Computed values

Rh/Cu(110) (single adatom) by GGA-PBEsol (remark: the same calculation in r2SCAN+rVV10 missed its lab check on barriers) -> lowest-barrier direction's hop activation energy 0.439 eV, adatom migration barrier for hopping in the second most favourable direction 2.184 eV, surface exchange barrier 0.364 eV
single Mo adatom on a 1.5% biaxially compressed Mo(110) surface by r2SCAN+rVV10 (remark: not checked against measurements) -> lowest-barrier direction's hop activation energy 0.585 eV
Rh/W(211) (single adatom) by RPBE (remark: the same calculation in r2SCAN+rVV10 missed its lab check on barriers) -> lowest-barrier direction's hop activation energy 0.460 eV, adatom migration barrier for hopping in the second most favourable direction 1.249 eV, surface exchange barrier 1.861 eV
one adsorbed Ir atom on a (0001)-oriented Ru substrate compressed by 3% along both in-plane directions by RPBE (remark: not checked against measurements) -> lowest-barrier direction's hop activation energy 0.370 eV
lone Ru atom adsorbed on Ta(110) with both in-plane lattice constants expanded by 1.5% by GGA-PBEsol (remark: not checked against measurements) -> lowest-barrier direction's hop activation energy 0.716 eV
isolated Cu adatom on Co(0001) covered with 0.25 ML of C by r2SCAN+rVV10 (remark: not checked against measurements; the added element's arrangement is assumed) -> lowest-barrier direction's hop activation energy 0.685 eV
Si/Ir(111) (single adatom) by GGA-PBEsol (remark: the same calculation in r2SCAN+rVV10 missed its lab check on barriers) -> lowest-barrier direction's hop activation energy 0.331 eV